First-principles data

compound, method, remark, log10(kf/s⁻¹) at 200 °C, log10(kf/s⁻¹) at 300 °C, log10(kf/s⁻¹) at 400 °C, "log₁₀(k_−1/s⁻¹), reverse step, per site with θ = 1 for each reacting adsorbate, T = 300 °C"
CHCCHCHCC(ads) → CCCHCHCC(ads) + H(ads) on the Mo(111) surface, harmonic transition-state theory on rev-vdW-DF2, this method missed its lab check on barriers, 8.5, 9.3, 10.0, 6.3